Computed values

[PBEsol on HSE06 geometries] diamond-cubic germanium, interstitial H atom (H_i), at the measured lattice, charge 0, spin 1/2, about D3d symmetry, nucleus: Ge with 4 Ge at 2.44 to 2.45 Å, 7.66 Å from the atom with the most spin, mean of 6 alike (remark: this charge is never the stable one; probably depends on the cell's size; the isotropic part lacks core polarization): ⁷³Ge isotropic HF parameter a = -9.23 MHz, anisotropic ⁷³Ge hyperfine coupling constant b (A∥ = a + 2b) = -0.02 MHz